DFT results

## MgPd5Te (P4/mmm), (101) surface, ending in half a plane of Pd over Pd and Pd
r²SCAN results
work function: 4.48 eV

## Sc3ZnAl3Ge2(11-20) slab (P-62m, No. 189), a half layer of Al termination above Al
r²SCAN results
work function: 4.22 eV

## Sr2Rh3Ir(01-12) slab (R-3m, No. 166), a half layer of Rh termination above Sr
r²SCAN results
work function: 3.16 eV

## hcp cadmium(10-10) slab, Cd termination above Cd
r²SCAN results
work function: 4.07 eV
lab value: Cd (A3, P63/mmc): work function = 4.1 eV

## Tb2MgGe2 (P4/mbm), (100) surface, ending in Mg over Ge
r²SCAN results
work function: 3.88 eV

## ZrRuIrGa (F-43m), (100) surface, ending in half a plane of RuIr over ZrGa
r²SCAN results
work function: 3.69 eV

## Sc5Ir4Si10(100) slab (P4/mbm, No. 127), a half layer of ScSi2 termination above Ir
r²SCAN results
work function: 4.20 eV

## Sc2Nb3Si4(001) slab (Pnma, No. 62), Sc2Nb2 termination above Si
r²SCAN results
work function: 3.37 eV

## Hg4CdTe5 (P3m1), (10-11) surface, ending in Te over Te, Hg, Hg, Te, Te and Cd
r2SCAN+rVV10 results
work function: 4.87 eV

## Y2Sc4Ge3O2(103) slab (I4/mmm, No. 139), Ge termination above Sc
r²SCAN results
work function: 3.55 eV

## LuCu2O4(211) slab (I41/a, No. 88), LuO2 termination above Cu3O2
r²SCAN results
work function: 5.04 eV

## Nb3S4(11-20) slab (P63/m, No. 176), a half layer of S termination above Nb
r²SCAN results
work function: 4.72 eV

## C15 HfNi2 (Fd-3m), (111) surface, ending in half a plane of Hf over 3 Ni
r²SCAN results
work function: 3.54 eV

## Ag3Sn2Ge3P6 (I-43m), (211) surface, ending in Ag over Ge2P2
r²SCAN results
work function: 4.51 eV

## TiV3N4(110) slab (Pm-3m, No. 221), TiVN2 termination above V2N2
r²SCAN results
work function: 3.61 eV

## Ni2CuZn3(100) slab (P4/mmm, No. 123), Ni2Cu termination above 3 Zn
r²SCAN results
work function: 4.38 eV

## TiMo5Si2 (P-4m2), (100) surface, ending in half a plane of Mo over Mo2Si
r²SCAN results
work function: 4.32 eV

## MgZr3PdPt2In2(131) slab (Amm2, No. 38), PdIn termination above Zr
r²SCAN results
work function: 4.30 eV

## TiFe6Al6 (Immm), (010) surface, ending in Al over 6 Fe
r²SCAN results
work function: 4.69 eV

## Tb2BiO2(103) slab (I4/mmm, No. 139), O termination above Tb2Bi
r²SCAN results
work function: 3.58 eV

## Ni3Cu (P4/mmm), (001) surface, ending in Cu over Ni
r²SCAN results
work function: 4.63 eV

## CaYAgZn(001) slab (P4mm, No. 99), Ag termination above Y
r²SCAN results
work function: 4.17 eV

## Co4Pt(121) slab (I4/m, No. 87), Co4Pt termination above Co4Pt
r²SCAN results
work function: 5.01 eV

## La5Ge2C2(110) slab (Pbam, No. 55), La termination above Ge
r²SCAN results
work function: 2.40 eV